Compound; Symmetry; Case; Theory; Remark; Result
LaPd5; P6/mmm, no. 191; (30-31) slab; DFT (r2SCAN); -; surface energy γ 1.45 J m⁻²
AlO3Ti; R32, no. 155; -; hybrid DFT (HSE06); -; calculated bandgap energy 1.23 eV
Gd3GaO; Pm-3m; (100) surface; DFT (r2SCAN); -; surface energy γ 1.00 J m⁻²
MoO14V2W2; Pmmn, no. 59; (0 0 1) slab; r2SCAN+rVV10; the crystal distorts in a learned potential; "semi-local DFT ionization potential (IP) 8.11 eV; electron affinity (semilocal DFT) 7.07 eV"